Within optB86b-vdW, NbF4 in I4/mmm is found to have a density of 4.11 g/cm³ and an energy above competing phases of 62 meV/atom. As measured, it has a density of 4.01 g/cm³ (tetragonal, 298 K).
CaNbN2 in R-3m was studied in r2SCAN, where its density equals 5.53 g/cm³, its energy above competing phases equals 19 meV/atom, its cohesive energy equals 5.90 eV/atom and its states at Fermi level equals 0.41 per eV per atom.
Rb2W3O9(SeO3) in P63 was studied in r2SCAN, where its density equals 5.92 g/cm³, its energy above competing phases equals -27 meV/atom and its cohesive energy equals 5.58 eV/atom.
PbTi2SnO6 in R3m was studied in r2SCAN, where its density equals 6.82 g/cm³, its energy above competing phases equals 73 meV/atom and its cohesive energy equals 5.73 eV/atom.